{"formula": "ferroelectric orthorhombic HfO₂", "case": "Ti_{Hf}-V_{O} pair, energetically preferred configuration in each charge state", "xc": "DD-r²SCAN", "remark": "its two charges lie on unlike sites or axes; not checked against measurements", "transition level above valence band (+2/+1) [eV]": 3.68, "pressure coefficient of the transition level's height above the valence band (+2/+1) [meV/GPa]": 12, "pressure coefficient of the transition level's depth below the conduction band (+2/+1) [meV/GPa]": -1}
{"formula": "InGaZnO4", "sg": "P2/m", "case": "N on O's site next to N on O's site, with its cations ordered, in its lowest form at each charge", "xc": "HSE06", "remark": "the spin is unsure; its two charges lie on unlike sites or axes; not checked against measurements", "transition level above valence band (+2/+1) [eV]": 2.06, "pressure coefficient of the transition level's height above the valence band (+2/+1) [meV/GPa]": -54, "pressure coefficient of the transition level's depth below the conduction band (+2/+1) [meV/GPa]": 77}
{"formula": "3C-SiC", "case": "O_{C}-P_{Si} pair, energetically preferred configuration in each charge state", "xc": "HSE06", "remark": "the pair may not be bound; not checked against measurements", "transition level above valence band (+2/+1) [eV]": 1.02, "pressure coefficient of the transition level's height above the valence band (+2/+1) [meV/GPa]": 6, "pressure coefficient of the transition level's depth below the conduction band (+2/+1) [meV/GPa]": -8}
{"formula": "free-standing 2H-MoSe₂ monolayer with Pd at the Mo site", "xc": "r²SCAN+rVV10 + spin-orbit coupling", "remark": "its spin or shape changed in this method; such values missed their lab check", "transition level above valence band (+1/0) [eV]": 0.13, "transition level below conduction band (+1/0) [eV]": 1.34, "transition level relative to the vacuum level (+1/0) [eV]": -5.35, "transition level above valence band (0/-1) [eV]": 1.07, "transition level below conduction band (0/-1) [eV]": 0.39, "transition level relative to the vacuum level (0/-1) [eV]": -4.41}
{"formula": "double Cl substitution at adjacent upper and lower S sites of an isolated 2H-MoS₂ monolayer", "xc": "r²SCAN+rVV10 + spin-orbit coupling", "remark": "such values missed their lab check", "transition level above valence band (+2/+1) [eV]": 0.08, "transition level below conduction band (+2/+1) [eV]": 1.65, "transition level relative to the vacuum level (+2/+1) [eV]": -6.04, "transition level above valence band (+1/0) [eV]": 0.97, "transition level below conduction band (+1/0) [eV]": 0.76, "transition level relative to the vacuum level (+1/0) [eV]": -5.16}
{"formula": "sapphire (Al₂O₃)", "case": "Clᵢ", "xc": "G0W0@r²SCAN + r²SCAN relaxation energies", "remark": "a lower state may be missing; the guest may have taken a host atom's site; the host's gap may be too narrow; the carriers probably lie mostly on the host's atoms; not converged with the cell's size; not checked against measurements", "transition level above valence band (+1/-1) [eV]": 4.37}
{"formula": "α-Si₃N₄", "sg": "#159", "case": "Y_{Si}, 6c Wyckoff site, 4 N neighbors, mean distance 1.74 Å", "xc": "HSE06", "remark": "a charge may not be stable; the carriers may be the host's own; the host's gap may be too narrow; not checked against measurements", "transition level above valence band (+2/+1) [eV]": 0.30, "transition level below conduction band (+2/+1) [eV]": 5.83, "transition level above valence band (+1/0) [eV]": 0.36, "transition level below conduction band (+1/0) [eV]": 5.77}
{"formula": "indium on the boron site in freestanding monolayer h-BN", "xc": "HSE06", "remark": "the electrons may not be bound; such values missed their lab check", "transition level above valence band (-1/-2) [eV]": 6.24, "transition level relative to the vacuum level (-1/-2) [eV]": -0.33}
{"formula": "V atom substituting for W in a free-standing 2H-WSe₂ monolayer at +2% biaxial strain", "xc": "dielectric-dependent range-separated hybrid r²SCAN", "remark": "depends on the cell's size; such values missed their lab check", "transition level above valence band (+1/0) [eV]": 0.17, "transition level below conduction band (+1/0) [eV]": 2.12, "transition level relative to the vacuum level (+1/0) [eV]": -5.67}